fivefold site of GaF3(01-12), reaction Ga(THF)* + 3 F* → Ga vacancy + GaF3(THF)(g) at a top Ga atom (originally bonded to 5 F), 2.01 nm² cell by ωB97M-V//r²SCAN+rVV10 (remark: not checked against measurements) → E_des(etch product) 5.03 eV
fluorinated (-111) surface of monoclinic HfO2 with 18.3 F atoms per nm², reaction HfCl* + 3 F* → Hf vacancy + HfF3Cl(g) at a top Hf atom (originally bonded to 6 F; already out on the surface, 6.3 Å from its lattice site), in a rebuilt form of the surface, 1.31 nm² cell by rev-vdW-DF2//r²SCAN+rVV10 (remark: not checked against measurements; the surface has many rebuilt forms, and lower ones may exist; the surface is metastable, as it has a lower form) → E_des(etch product) 1.98 eV
CoCl2(10-14) with one added CoCl2 unit, reaction Co(HCOO)2* → Co(HCOO)2(g) at the added Co atom (originally bonded to 4 Cl), 1.49 nm² cell by ωB97M-V//r²SCAN+rVV10 (remark: not checked against measurements) → E_des(etch product) 2.10 eV
MgCl2(10-14) slab, reaction Mg(CNCH3)2* + 2 Cl* → Mg vacancy + MgCl2(CNCH3)2(g) at a top Mg atom (originally bonded to 5 Cl), 1.56 nm² cell by r²SCAN+rVV10 (remark: not checked against measurements; a state may be metastable) → E_des(etch product) 2.85 eV